{"formula": "ordered Hf0.5Zr0.5O2", "sg": "Pc", "case": "(N(O)–N(O)) defect complex, polar orthorhombic phase, Hf and Zr in alternate (001) planes, charge -1, spin 1/2, on the O site with 2 Hf and 1 Zr at a mean 2.11 Å and the O site with 2 Hf and 2 Zr at a mean 2.19 Å, about C1 symmetry, nucleus: Zr with 5 O at 2.06 to 2.29 Å and 2 N at 2.09 to 2.21 Å, 2.21 Å from the atom with the most spin", "xc": "DD-PBE0 on HSE06 geometries", "remark": "this charge is never the stable one; the isotropic part is numerically unsure by about 3 MHz; the isotropic part lacks core polarization", "⁹¹Zr isotropic hyperfine coupling constant [MHz]": 13.3}
{"formula": "hexagonal La2O3", "case": "(F(O)–V(O)) defect complex, charge -3, spin 1, on the O site with 6 La at a mean 2.73 Å and the O site with 4 La at a mean 2.39 Å, about C1 symmetry, nucleus: F with 6 La at 2.64 to 2.95 Å and 1 O at 2.98 Å, part of the defect, 2.91 Å from the atom with the most spin", "xc": "HSE06 hybrid DFT", "remark": "the ground state is unsure; in a test radical the isotropic part was over 25% off the all-electron value", "isotropic ¹⁹F hyperfine coupling constant [MHz]": 39.1, "anisotropic ¹⁹F hyperfine constant b (A∥ = a + 2b) [MHz]": 4.81}
{"formula": "V_O defect in the interface region of SiO2 on Si(110)", "case": "2.6 Å into the a-SiO2 layer from interface 2, bonded to 2 Si, EF at EV(Si), reference: O2 molecules", "xc": "HSE06 hybrid DFT", "remark": "one site in one model; its rebonding leaves an atom further out short of a bond; not checked against measurements", "formation energy of the +2 charge state [eV]": 5.89}
{"formula": "gaseous ReBr5", "case": "name: rhenium pentabromide", "xc": "binary-encounter-Bethe (BEB) theory on Hartree-Fock orbitals with an ωB97M-V threshold", "remark": "not checked against measurements; its ionization threshold is unsure", "Maxwellian electron-impact ionization rate coefficient at Te = 2 eV [m³/s]": 6.8e-16, "Maxwellian electron-impact ionization rate coefficient at Te = 3 eV [m³/s]": 5.6e-15}
{"formula": "freestanding (110)-oriented rutile SnO2 (P42/mnm) film 6 cation layers thick", "case": "2×1 cell, bare, 1 Zn and 1 V_O per 43 Å² cell with Zn substituted for Sn, dopants in the outermost cation layer", "xc": "r2SCAN+rVV10", "remark": "this method missed its lab check", "E_seg (vs. film center, < 0 favorable) [eV per Zn]": -1.970}
{"formula": "reaction MoCp2Cl2* → MoCpCl2* + (Cp)* on Mo(110) precovered with 11.4 H per nm²", "case": "surface cell area 1.75 nm²", "xc": "RPBE//rev-vdW-DF2", "remark": "an adsorbed state may be short-lived; DFT didn't follow the whole path", "activation barrier relative to the adsorbed reactant [eV]": 1.66}
{"formula": "substitutional Mg at a lattice site 4.5 Å below the stepped Rh(211) surface", "xc": "BEEF-vdW on rescaled rev-vdW-DF2 geometries", "remark": "the same calculation in rev-vdW-DF2 missed its lab check on pure metals", "Mg_Rh defect formation energy with chemical potentials from solid Mg and solid Rh [eV]": -0.68}
{"formula": "B4 ZnO", "case": "(Si(Zn)–Sn(Zn)) defect complex, charge +2, Cs symmetry, local vibrational mode: the 2nd highest of 6", "xc": "r2SCAN meta-GGA", "kinetic energy distribution (KED) fraction for the Si atom in the defect": 0.44, "kinetic energy distribution (KED) fraction for the more strongly contributing of 2 O atoms located 1.66 Å from the defect Si": 0.30, "kinetic energy distribution (KED) fraction for the more weakly contributing of 2 O atoms located 1.66 Å from the defect Si": 0.23, "vibration angle of the defect's Si atom with respect to the c-axis [degrees]": 88}
{"formula": "bare Cu(111) slab", "case": "As atom (bonded to 3 C, and to Cu of the surface) of intact adsorbed AsMe3, adsorbed at a surface density of 1.14 × 10¹⁴ per cm²", "xc": "r2SCAN ΔSCF on r2SCAN+rVV10 geometries", "remark": "not checked against measurements", "core-level As 3d5/2 binding-energy shift (relative to As bonded to 3 C in gaseous AsMe3, after adding the adsorbate-free surface's work function) [eV]": -0.37, "initial-state part of the As 3d5/2 shift (relative to As bonded to 3 C in gaseous AsMe3, after adding the adsorbate-free surface's work function) [eV]": 2.22, "final-state (screening) part of the As 3d5/2 shift (relative to As bonded to 3 C in gaseous AsMe3, after adding the adsorbate-free surface's work function) [eV]": -2.59}
{"formula": "C substituting for O together with added H near the amorphous SiO2/amorphous InGaZnO4 interface (structural model 2)", "case": "distance from interface 1 into the amorphous InGaZnO4: 1.9 Å", "xc": "HSE06 hybrid DFT", "remark": "one site in one model", "net spin polarization N↑ − N↓ in charge state +1 [μB]": 0.00}
{"formula": "wurtzite AlN", "case": "vanadium substitutional on Al, μ_tot(q = 0) = 2 μB, μ_tot(q = -1) = 3 μB", "xc": "HSE06 hybrid DFT", "remark": "such energies were too low in their lab check", "photon energy of vertical emission on electron capture at charge 0, if radiative [eV]": 0.16, "vertical photoionisation energy for electron release from charge state -1 [eV]": 1.72, "photon energy of vertical emission on hole capture at charge -1, if radiative [eV]": 3.88, "vertical optical ionization energy, hole to the valence band, initial charge state 0 [eV]": 5.43}
{"formula": "β-Ga2O3", "case": "(Be(Ga)–Li(i)) defect complex, charge +1, spin 1/2, on the Ga site with 4 O at a mean 1.84 Å, about Cs symmetry, nucleus: Ga with 4 O at 1.82 to 1.89 Å, 4.25 Å from the atom with the most spin, mean of 2 alike", "xc": "DD-PBE0 on HSE06 geometries", "remark": "the isotropic part lacks core polarization", "A_iso(⁶⁹Ga) [MHz]": -5.54, "⁶⁹Ga anisotropic hyperfine parameter b (A∥ = a + 2b) [MHz]": 1.01}